PdRh in P-3m1, SL with (m, n) = (3, 3) | DFT-PBEsol | resistivity times mean free path, ρλ (along c): 7.345 10⁻¹⁶ Ω m²
ZrTi in P-6m2, SL with (m, n) = (3, 3) | DFT-PBEsol | resistivity times mean free path, ρλ (along c): 25.33 10⁻¹⁶ Ω m²